First-principles data

the aqueous cleavage of the Ti-O bond of Ti(OH)3-OTi(OH)3 (a cluster model of TiO2) by HF, 3 further explicit waters, etchant at 1 mol/L, a path on which the metal first binds the new group / ωB97M-V/SMD//B3LYP-D4 (remark: this method missed its lab check; includes the metal's uptake of water; the metal may hold too few waters; forms with a further bridge, which can be much lower, were left out) / G_rel of the reactant complex (RC) at 25 °C, with the infinitely separated reactants set to zero: 21.6 kJ/mol / Gibbs energy change at 25 °C from the separated reactants to the first intermediate (bond uncleaved, metal bearing a new group other than water): -24.8 kJ/mol / relative Gibbs energy of TS2 (3 H transfers, 25 °C, separated reactants = 0): 23.3 kJ/mol / G_rel of intermediate 2 after coordination of a new non-water ligand to the metal and before bond cleavage (25 °C, reference: separated reactants): 0.6 kJ/mol / relative Gibbs energy of TS3 (Ti-O scission, 25 °C, separated reactants = 0): 16.1 kJ/mol / free energy of the product complex with respect to the isolated reactants at 25 °C: 8.9 kJ/mol